{"compound": "half-Heusler SnCoNb", "system": "carriers: holes", "method": "a thermal average over PBEsol's bands (fitted to HSE06's, with spin-orbit coupling)", "m*_h,cond (HSE06 bands) [mₑ]": 0.934}
{"compound": "BeSiAs2", "space_group": "Pmc21, #26", "system": "carriers: holes", "method": "a thermal average over PBEsol's bands (fitted to HSE06's, with spin-orbit coupling)", "m*_h,cond (HSE06 bands) [mₑ]": 0.409}
{"compound": "SiP", "space_group": "P63/mmc, #194", "system": "carriers: holes", "method": "a thermal average over PBEsol's bands (fitted to HSE06's)", "m*_h,cond (HSE06 bands) [mₑ]": 0.502}
{"compound": "α-V2O5", "space_group": "Pmmn", "system": "carriers: holes", "method": "a thermal average over PBEsol's bands (fitted to HSE06's)", "m*_h,cond (HSE06 bands) [mₑ]": 2.546}
{"compound": "AgTmPo2", "space_group": "P-3m1, #164", "system": "carriers: holes", "method": "a thermal average over PBEsol's bands (fitted to HSE06's)", "m*_h,cond (HSE06 bands) [mₑ]": 0.269}
{"compound": "Be3ZnSe4", "space_group": "P-43m, #215", "method": "a thermal average over PBEsol's bands (fitted to HSE06's, with spin-orbit coupling)", "m*_h,cond (HSE06 bands) [mₑ]": 0.659}
{"compound": "SnHfO3", "space_group": "R-3, #148", "system": "carriers: holes", "method": "a thermal average over PBEsol's bands (fitted to HSE06's)", "m*_h,cond (HSE06 bands) [mₑ]": 0.567}
{"compound": "MgCd3Te4", "space_group": "P-43m", "method": "a thermal average over PBEsol's bands (fitted to HSE06's, with spin-orbit coupling)", "m*_h,cond (HSE06 bands) [mₑ]": 0.624}